TlPtO<sub>3</sub> [C2/m]
functional: rev-vdW-DF2
formation energy: -0.65 eV/atom

NaZn<sub>4</sub>TlSb<sub>4</sub> [I4]
functional: DFT (r2SCAN)
volume: 25.8 Å³/atom

RhPS [Pca2<sub>1</sub>]
functional: DFT (r2SCAN)
magnetic moment: 0.00 μB/atom

MgIr<sub>2</sub> [Fd-3m]
functional: DFT (r2SCAN)
magnetic moment: 0.15 μB/atom

SmAg4In [R3m]
functional: DFT (r2SCAN)
density: 9.40 g/cm³
states at Fermi level: 0.155 per eV per atom

GdHg<sub>2</sub>Cd [Fm-3m]
functional: DFT (r2SCAN)
volume: 23.2 Å³/atom

KNiSbO<sub>4</sub> [Cm]
functional: DFT (r2SCAN)
volume: 14.4 Å³/atom

CaFe<sub>2</sub>Si<sub>2</sub> [I4/mmm]
functional: DFT (PBE)
formation energy: -0.45 eV/atom

HfPtAl [P6<sub>3</sub>/mmc]
functional: DFT (r2SCAN)
density: 13.02 g/cm³
cohesive energy: 6.21 eV/atom
states at Fermi level: 0.53 per eV per atom

Mg2Al2SbN5 [P21]
functional: r2SCAN+rVV10
density: 4.07 g/cm³
energy above competing phases: 18 meV/atom
cohesive energy: 4.81 eV/atom

RbNaNi2F6 [P4mm]
functional: r2SCAN+U
calculated band gap: 5.08 eV

Ca2CrF6 [Cmmm]
functional: DFT (PBE)
magnetic moment: 0.00 μB/atom

lithium iron(III) oxide [P4/mmm]
functional: r2SCAN+U
density: 4.57 g/cm³
experimental value: LiFeO2 (cubic, Fm-3m): density = 4.368 g/cm³ (single crystal)

MnNpF<sub>6</sub> [P2<sub>1</sub>/m]
functional: DFT (r2SCAN)
magnetic moment: 1.00 μB/atom

Na<sub>5</sub>CoO<sub>4</sub>F<sub>2</sub> [P-1]
functional: hybrid DFT (HSE06)
formation energy: -1.75 eV/atom

KBiO<sub>2</sub> [C2/c]
functional: DFT (PBE)
magnetic moment: 0.00 μB/atom

Na<sub>3</sub>GdO<sub>3</sub> [Pmmm]
functional: DFT (r2SCAN)
magnetic moment: 0.00 μB/atom

potassium thioarsenate [Pnma]
functional: DFT (r2SCAN)
electronic permittivity by r2SCAN: 3.63

thallium magnesium chloride [Pm-3m]
functional: r2SCAN+rVV10
share of Tl s in the valence edge: 11 %

Fe<sub>3</sub>Ni [P4/mbm]
functional: DFT (r2SCAN)
density: 8.07 g/cm³
energy above competing phases: 75 meV/atom
cohesive energy: 4.65 eV/atom
states at Fermi level: 0.70 per eV per atom

RbMo₂Br₇ [C2, monoclinic]
functional: r2SCAN+rVV10
volume: 29.6 Å³/atom

FeSb2O3F2 [Cmcm]
functional: r2SCAN+U
remark: the magnetic order is undecided
magnetic moment: 0.50 μB/atom

Hf<sub>6</sub>CoGa<sub>2</sub> [P-62m]
functional: DFT (r2SCAN)
bulk modulus: 127 GPa

YbNiH<sub>6</sub> [R-3m]
functional: DFT (r2SCAN)
density: 6.33 g/cm³
cohesive energy: 2.83 eV/atom
states at Fermi level: 0.319 per eV per atom

MnFeAl2 [Pmmm]
functional: DFT (r2SCAN)
density: 5.16 g/cm³
energy above competing phases: 22 meV/atom
cohesive energy: 4.03 eV/atom
states at Fermi level: 0.40 per eV per atom

Tb<sub>3</sub>ONSe<sub>2</sub> [C2/m]
functional: r2SCANh
volume: 20.9 Å³/atom

CeNiGe [P6<sub>3</sub>/mmc]
functional: hybrid DFT (HSE06)
calculated least direct gap: 0.54 eV

sodium iodate [Pnma]
functional: DFT (PBE)
calculated band gap: 3.69 eV

MgRu2Sb [P63/mmc]
functional: DFT (r2SCAN)
formation energy: -0.04 eV/atom

copper carbodiimide [Cmcm]
functional: DFT (r2SCAN)
formation energy: 0.31 eV/atom

2H-BaMnO3 [P63/mmc]
functional: hybrid DFT (HSE06)
magnetic moment: 0.00 μB/atom

CsMnCl<sub>4</sub> [P4/mbm]
functional: r2SCAN+U+rVV10 fit to orders, Monte Carlo
Néel temperature by the fit to orders: 242 K